Hf$_5$TiNi$_4$Zn$_2$ intermetallic (I4/mmm) was studied in PBEsol (remark: doubtful: the cell and its end members may not have kept one structure), where its energy of mixing from Ti3Ni2Zn and Hf3Ni2Zn in the P4/mmm structure equals 13.68 meV/atom.